First-principles data

## amorphous In-Ga-O with In:Ga = 1:5, Ga atom (bonded to 5 O; to 4 O without the defect; 3.36 Å from the defect) at an O vacancy holding one H (charge -1; as H on metal; the missing O was bonded to 3 Ga; nearest metals Ga at 1.4 Å, Ga at 1.9 Å, Ga at 2.0 Å, Ga at 3.2 Å and Ga at 3.5 Å)
LAK on r2SCAN geometries results
remark: such values missed their lab check; a learned potential made the glass; metals trap two of the electrons, and in HSE06 such forms are almost never as stable as charge +1
quadrupole coupling C_Q of ⁷¹Ga: -12.8 MHz

## an As dangling bond (backed by one As, one Ga and one In) near the interface of Al2O3 on As-terminated In0.5Ga0.5As(001), 1.4 Å into the In0.5Ga0.5As from interface 2, the lower As-terminated (001) face of In0.5Ga0.5As against Al2O3, total charge 0, reaction: As-H + H2O → As-OH + H2
r2SCAN+rVV10 results
remark: one path at one site in one model; an end point may not be fully relaxed; may include a change elsewhere in the stack; more than one step, with one saddle converged; not checked against measurements
energy of the transition state relative to the neutral passivated site alone and H2O in the gas: 0.67 eV

## β-PbF₂ (111) facet, reaction Pb* + 2 F* + 2 Hacac(g) → Pb vacancy + Pb(acac)2(g) + 2 HF(g) at a top Pb atom (originally bonded to 7 F), 1.35 nm² supercell
rev-vdW-DF2//r2SCAN+rVV10 results
remark: r2SCAN+rVV10 missed its lab check on which materials etch; may include a rearrangement of the surface; the vacancy's form may be peculiar to r2SCAN+rVV10
overall reaction energy per atom removed: 3.13 eV

## monoclinic ZrO2 (space group P21/c), C on O's site next to Ca on Zr's site, charge -1, at a 3-fold site of O, C1 symmetry, local vibrational mode: the only one, mainly a stretch of O-C
r²SCAN results
share of the mode's kinetic energy (on the defect's C): 0.67
share of the mode's kinetic energy (on an O 1.44 Å from the defect's C): 0.29

## 4H-silicon carbide (space group No. 186), Cl–B complex (Cl_C–B_C), 4H polytype, charge state +2, first C site: 4 Si neighbours at 1.88–1.90 Å, second C site: 4 Si neighbours at 1.89 Å
r²SCAN results
Bader charge of C (one atom 3.9 Å from the defect's centre): -2.73 e
Bader charge of C (mean over 4 atoms 4.1 Å from the defect's centre): -2.73 e
Bader charge of Si (one atom 4.5 Å from the defect's centre): 2.74 e
Bader charge of C (mean over 2 atoms 4.5 Å from the defect's centre): -2.73 e

## diamond cubic Si (space group Fd-3m), S on Si's site next to interstitial Ni, in its lowest form at each charge
HSE results
relaxation volume (charge +2, Fermi level at the valence band top): 6.9 Å³
relaxation volume (charge +2, Fermi level at the conduction band bottom): 1.2 Å³
slope of the formation energy with tensile biaxial strain in the (001) plane (charge +2, Fermi level at the valence band top, minimum over orientations): -65 meV/%
slope of the formation energy with tensile biaxial strain in the (001) plane (charge +2, Fermi level at the valence band top, maximum over orientations): -33 meV/%
slope of the formation energy with tensile strain under uniaxial stress along [110] (charge +2, Fermi level at the valence band top, minimum over orientations): -56 meV/%
slope of the formation energy with tensile strain under uniaxial stress along [110] (charge +2, Fermi level at the valence band top, maximum over orientations): -6 meV/%

## aminated monoclinic HfO2(001), with 3.8 bridging NH2 and 3.8 bridging OH per nm², surface Hf atom (bonded to 5 O and N, and to F of the adsorbate; 1.3 Å below the adsorbate-free surface's top heavy atom) beside reacted NF3 (split into F2N (on N) and F (on Hf)), coverage 0.95 per nm²
r2SCAN ΔSCF on r2SCAN+rVV10 geometries results
remark: its lab check passed, but had no case like this; the surface is metastable, as it has a lower form; its calibration, in a metal, may not carry over; other products may be lower; less sure for a transition metal in a compound
core-level Hf 4f7/2 binding energy (from the vacuum level of the adsorbate-free surface, calibrated to one measured line): 20.92 eV

## amorphous InGaZnO_x (In/Ga/Zn molar ratio 1/2/1), O atom (neighbours Ga at 1.93 Å (which has 4 O), Ga at 1.93 Å (4 O), Zn at 1.99 Å (4 O), Zn at 2.20 Å (4 O); 2.36 Å from the defect) at an O vacancy (charge +2; the missing O was bonded to 1 In, 2 Ga and 1 Zn; nearest metals In at 2.2 Å, Ga at 2.3 Å, Ga at 2.3 Å, Zn at 2.4 Å and Ga at 3.2 Å), 1 eV smearing, energy calibration from the experimental ZnO peak position
LAK with a full core hole on r2SCAN geometries results
remark: such values missed their lab check; a learned potential made the glass; includes a lasting rearrangement of the glass
onset of the O K-edge absorption (where the cross-section reaches 0.25 Mb): 533.16 eV
centroid of the O K-edge absorption (over 528 to 548 eV): 538.29 eV
peak energy of the O K-edge absorption (1st of 2 peaks): 535.1 eV
peak energy of the O K-edge absorption (2nd of 2 peaks): 546.5 eV

## one bromine atom introduced into the amorphous Ta₂N structure, in one cell, at the most stable site, with nearby atoms Ta 2.50, Ta 2.74, Ta 2.75, N 2.87, N 2.87, Ta 2.90, Ta 2.91, Ta 2.92 Å away, without zero-point energy
r²SCAN results
remark: not checked against measurements; a most stable site has a host atom moved to another place, and a lower one may have been missed; a learned potential made the glass
solution energy at the most stable site (per atom, from Br2 gas): 0.44 eV

## Hf₀.₅Zr₀.₅O₂ (polar orthorhombic, Pca2_1) co-doped with Gd on 12.5% and Si on 6.25% of cation sites, with charge-compensating vacancies on 3.12% of the O sublattice, cell and ions relaxed to zero stress, single Hf₁₃Zr₁₃Gd₄Si₂O₆₂ SQS cell, single-domain state, 1 along the long axis, 3 along P measured from the fluorite phase
HSE results
remark: not checked against measurements; the polar phase is strongly distorted; a more distorted form of the stress-free polar phase is lower
piezoelectric constant d33: -3.4 pm/V
piezoelectric constant d31: -6.8 pm/V
piezoelectric constant d32: -0.9 pm/V
piezoelectric constant d15: -0.9 pm/V
piezoelectric constant d24: 6.5 pm/V
piezoelectric constant d33,f of a clamped film (along c): -5.07 pm/V

## amorphous In-Zn-O with In:Zn = 5:1, In atom (neighbours O at 2.07, 2.08, 2.12, 2.19 and 2.28 Å; nearest metal In at 3.18 Å; 2.79 Å from the defect) at interstitial H (charge +1; as a hydroxyl; nearest metals In at 2.4 Å, In at 2.6 Å, Zn at 2.8 Å, In at 2.8 Å and In at 2.8 Å)
r2SCAN ΔSCF results
remark: not checked against measurements; a learned potential made the glass; without the cell's charged background, about 0.2 eV higher per unit of positive charge
core-level In 3d binding-energy shift (relative to its element's mean in the defect-free film): 0.34 eV

## heterostructure of monolayer PtS₂ on polar monolayer CuGaP₂Se₆, commensurate √3×√3/1×1 stack, 30° relative rotation, matching strain applied to the polar layer, its dipole moment directed towards PtS₂, which faces its copper side
r2SCAN+rVV10 results
remark: not checked against measurements; the polarity is only the starting one, as the polar layer doesn't keep both
valence band offset (PtS2's edge minus the polar layer's): -1.140 eV
valence band edge of PtS2 relative to the vacuum below the polar layer: -6.147 eV
conduction band offset (PtS2's edge minus the polar layer's): -0.107 eV
conduction band edge of PtS2 relative to the vacuum below the polar layer: -4.229 eV

## gaseous Mo(NtBu)(NMe2), name: (tert-butylimido)(dimethylamido)molybdenum
G0W0@ωB97X-D3(BJ)//ωB97X-D3(BJ) results
remark: not checked against measurements
binding energy of occupied level 13 (counted from the highest, with levels of like energy grouped): 12.4 eV
binding energy of occupied level 14 (counted from the highest, with levels of like energy grouped): 12.9 eV
binding energy of occupied level 15 (counted from the highest, with levels of like energy grouped): 13.2 eV
binding energy of occupied level 16 (counted from the highest, with levels of like energy grouped): 13.8 eV
binding energy of occupied level 17 (counted from the highest, with levels of like energy grouped): 14.9 eV
binding energy of occupied level 18 (counted from the highest, with levels of like energy grouped): 15.0 eV

## Ge(SiH₃)(OH)F-SiH₃ in an aqueous medium, unreacted, with the bond to be attacked shown as a dash
ωB97M-V/SMD//B3LYP-D4 results
Ge-Si Wiberg bond order (bond to the leaving group): 0.94
intrinsic atomic orbital charge on the central Ge: 0.91 e
intrinsic atomic orbital charge on the leaving Si: 0.44 e
HOMO energy: -9.652 eV
LUMO energy (may be a diffuse state): 0.800 eV

## near-interface Si dangling bond with two O and one Si back-bonds at SiO₂ on Si(110), 1.4 Å into the amorphous SiO2 from interface 1, total charge 0, reaction: Si• + NH3 → Si-NH2 + H
r2SCAN+rVV10 results
remark: one path at one site in one model; the bonds that change differ from those named; the released atom ends up bonded, not free; only one step of a longer route, starting from an intermediate; not checked against measurements
reverse barrier: 0.56 eV

## F diffusion along the coincident-site Mo(110)/TiN(111) heterointerface (Ti-terminated TiN), coincidence-site match of 14:13 surface cells, θ = 0.8°, TiN strain 0.2%, -2.7%
GGA-PBEsol results
remark: the same calculation in r2SCAN missed its lab check; an idealized interface
migration barrier of the interstitial F (along [-111]): 1.36 eV
migration barrier of the interstitial F (along [1-12]): 1.36 eV